First-principles data

## Mn3PtC (manganese platinum carbide) in P-4m2, No. 115
SevenNet-0 (machine-learned potential) results
remark: doubtful
E_form: -0.12 eV atom⁻¹